Calculations on monoclinic ReTi₂TaS₈ (P2/m) with rev-vdW-DF2 yield a DOS near E_F (about ±0.4 eV) of 0.490 states/eV per atom.
With DFT-r2SCAN, we obtain for spinel zinc iron oxide (Fd3̄m) (no spin) (remark: doubtful) a DOS near E_F (about ±0.4 eV) of 1.136 states/eV per atom.